Simulation summary

According to r2SCAN meta-GGA, non-crystalline La2O3-TiO2-Lu2O3 (37.8 mol% La2O3 and 10.4 mol% Lu2O3, balance TiO2) (remark: a learned potential made the glass) has a static relative permittivity ε_r of 21.3.

At the r2SCAN meta-GGA level, amorphous Si95Zr5 oxynitride with 65% N (remark: a learned potential made the glass) shows a static relative permittivity ε_r of 7.82.

According to r2SCAN+rVV10, non-crystalline Ta2O5-BaO-TeO2 (35.1 mol% Ta2O5 and 24.3 mol% TeO2, balance BaO) (remark: a learned potential made the glass) has a mass density (ρ) of 6.602 g/cc, an E-modulus of 53.0 GPa, an average cation coordination number of 6.17, an avg. bond length of 2.306 angstrom and an energy of formation from the elements of -2.81 eV per atom.

According to r2SCAN+rVV10, amorphous Hf81Lu19 oxide (remark: a learned potential made the glass) has a mass density (ρ) of 9.373 g/cc, an E-modulus of 144 GPa, an average cation coordination number of 6.33, an avg. bond length of 2.129 angstrom and an energy of formation from the elements of -3.74 eV per atom.

According to r2SCAN+rVV10, non-crystalline Al2O3-ZnO-SiO2-B2O3 (32.2 mol% SiO2, 24.8 mol% Al2O3 and 9.4 mol% B2O3, balance ZnO) (remark: a learned potential made the glass) has a mass density (ρ) of 3.254 g/cc, an E-modulus of 94.4 GPa, an average cation coordination number of 4.14, an avg. bond length of 1.771 angstrom and an energy of formation from the elements of -2.71 eV per atom.

According to a learned potential, amorphous La50Al29Si21 oxide has a mass density (ρ) of 4.730 g/cc, an atomic density (N) of 68.16 atoms/nm³ and an average cation coordination number of 5.624.

At the r2SCAN+rVV10 level, non-crystalline Si0.05B0.5N0.45 (3.477 g/cc) (remark: a learned potential made the glass) shows an E-modulus of 665 GPa, an avg. bond length of 1.598 angstrom, an energy of formation from the elements of -0.697 eV per atom and a pressure (p) of 28 GPa.

According to r2SCAN+rVV10, non-crystalline La2O3-TiO2-Ta2O5 (38.2 mol% La2O3 and 14.5 mol% Ta2O5, balance TiO2) (remark: a learned potential made the glass) has a mass density (ρ) of 6.178 g/cc, an E-modulus of 96.6 GPa, an average cation coordination number of 6.65, an avg. bond length of 2.279 angstrom and an energy of formation from the elements of -3.55 eV per atom.